Computed values

Crystal  Space group  System  Theory  Remark  Result
Ta4C2SbAs  P-6m2  (11-20) surface, 6.6 Å film  PBEsol  -  specific surface energy 2.36 J/m²
monoclinic Ni3PdTi3P4  Pm  -  SevenNet-l3i5 (machine-learned potential)  -  heat of formation -0.98 eV atom⁻¹
monoclinic W3Si5C8  Pm  neutral carbon-site vacancy (V_C) (site 8 of 8), 64 atoms per supercell  optPBE-vdW  doubtful: the result may owe much to the strain of another method's geometry  near-Fermi-level density of states (DOS, window half-width ≈ 0.4 eV) 0.354 states/eV per atom
1T-TaS2  -  -  r²SCAN  -  near-Fermi-level density of states (DOS, window half-width ≈ 0.4 eV) 0.458 states/eV per atom
monoclinic Pd2AsSe (001)  P21/c  thickness t = 14.2 Å  r²SCAN  -  work function φ 5.06 eV
orthorhombic La3GeSe2  Immm  -  rev-vdW-DF2  -  near-Fermi-level density of states (DOS, window half-width ≈ 0.4 eV) 0.346 states/eV per atom
rhombohedral InSc6YN8  R3m  neutral scandium-site vacancy (V_Sc) (site 4 of 6), 48-atom supercell, elemental reference states  HSE06  doubtful: it includes the strain energy of another functional's geometry  defect formation energy 11.28 eV
Pd5Ni  P4/mmm  (101) surface, 7.9 Å film  r²SCAN  -  mean distance to the closest neighbouring atom 2.616 Å; film thickness t from the outermost nuclear positions 6.983 Å; minimum nearest-neighbour distance 2.520 Å